Task: estimate the hybrid DFT (HSE06) result for FGaO (Pmn2₁).
Answer: calculated bandgap 4.15 eV